First-principles data

Calculations on wulfenite (PbMoO4) (I41/a) with G0W0 with spin-orbit coupling yield a theoretical energy gap of 4.12 eV. With HSE06, we obtain for ScInSe2 (R-3m) a theoretical energy gap of 0.48 eV. Calculations on Ta17TiMnLi17O36 (Cm) with r2SCAN yield a theoretical energy gap of 0.11 eV. With HSE06, we obtain for Ti6Mg18O23 (Pmmm) a theoretical energy gap of 1.05 eV. Calculations on Al2Ca4Sb2Se3 (P-3m1) with HSE06 yield a theoretical energy gap of 0.84 eV. Calculations on GaScCa2O5 (Pnma) with HSE06 yield a theoretical energy gap of 4.50 eV. Calculations on NiGe2 (Pnnm) with r2SCAN yield a theoretical energy gap of 0.00 eV. Calculations on GaNdSrO4 (Pnma) with HSE06 (remark: 4f levels left out) yield a theoretical energy gap of 4.87 eV.